At the r2SCAN+SOC level, the (11-20) surface of Al<sub>2</sub>In<sub>2</sub>N<sub>3</sub>P (P3m1, trigonal) (5.1-Å-thick slab) shows a theoretical direct band gap of 1.142 eV.
According to GW (G₀W₀@r2SCAN), a sheet of PbSnS2 (P21/c) (1 layer) has a theoretical direct band gap of 2.877 eV.
According to hybrid DFT (HSE06), the (11-20) surface of Al<sub>2</sub>InNAs<sub>2</sub> (P3m1, trigonal) (3.9-Å-thick slab) has a theoretical direct band gap of 2.401 eV.
At the HISS level, the (100) surface of Cd5OS4 (I-4m2) (8.1 Å film) (remark: doubtful: the cells may differ in a second way, such as a distortion that only some of them made, so their differences needn't come from the stated change) shows a theoretical direct band gap of 2.629 eV.
At the DFT-PBEsol level, ordered Ba<sub>0.5</sub>Sr<sub>0.5</sub>Te (R-3m, rhombohedral) shows a theoretical direct band gap of 2.022 eV.
At the hybrid DFT (HSE06) level, the (100) surface of Cs2TlSb (Imm2) (11.5 Å film) shows a theoretical direct band gap of 0.587 eV.
According to HISS, the (010) surface of FeSeS (P2<sub>1</sub>/c, monoclinic) (5.5-Å-thick slab) has a theoretical direct band gap of 2.963 eV.
According to HSE12s, a two-dimensional crystal of YI<sub>3</sub> (R-3, rhombohedral) (layer count 1) has a theoretical direct band gap of 4.138 eV.
At the HISS level, AuBa<sub>2</sub>N (R3m, rhombohedral) shows a theoretical direct band gap of 1.502 eV and a harmonic average of the effective mass of holes over crystal directions of 1.012 mₑ.
At the sX-LDA level, a sheet of Ge3AsP2 (C2/m) (1 layer) shows a theoretical direct band gap of 2.136 eV.
According to DFT-PBEsol, the (11-20) surface of BiMgO<sub>3</sub> (R-3, rhombohedral) (8.4-Å-thick slab) has a theoretical direct band gap of 0.996 eV.
According to DFT (r2SCAN), BiTlNaRb (R3m, rhombohedral) has a theoretical direct band gap of 0.976 eV.